La₂YRh₃C₆ (space group C2) was studied in DFT (PBEsol) (remark: doubtful: it relaxed to a cell whose proportions differ from the given one's by over 8%), where its bulk modulus B_0 equals 153 GPa.

Within DFT (PBEsol), BaRa₃F₈ (space group Pm3̄m) is found to have a bulk modulus B_0 of 58 GPa.